{"formula": "GaAl2As3", "sg": "P63mc", "xc": "r2SCAN0", "calculated smallest direct gap [eV]": 2.994}
{"formula": "RbSrCO3F", "sg": "P-6m2", "xc": "HISS+SOC", "calculated smallest direct gap [eV]": 6.884}
{"formula": "MgZrIrIn", "sg": "F-43m, No. 216", "case": "+1.5% axial strain in the [110] direction", "xc": "HISS", "calculated smallest direct gap [eV]": 1.932}
{"formula": "ScZn3InO6", "sg": "R3m, No. 160", "xc": "DFT-HSE06", "calculated smallest direct gap [eV]": 3.043}